Task: estimate the PET-OMat-S (machine-learned potential) result for C2Fe3Ru3Sc2 (P-4m2) (remark: without LO-TO splitting).
Answer: top zone-centre optical mode 690 cm⁻¹

Q: What does MACE-MPA-0 (machine-learned potential) give for BiGaInP (P3m1)?
A: The average volume per atom is 30.1 Å3/atom.

Task: estimate the DFT-PBE result for In4MgO8Zn (F-43m) (-3% biaxial strain parallel to (001)).
Answer: strain-induced change in total energy 15.10 meV per atom and average in-plane normal stress (+ tensile, − compressive) -6.082 GPa

Task: estimate the DFT-PBE result for Cl4Na2Ni (I4_1/amd) (spins antiparallel between neighbouring (001) planes) (remark: doubtful: it includes the strain energy of another functional's geometry).
Answer: energy with respect to the ferromagnetically initialized state 4.37 meV per Ni atom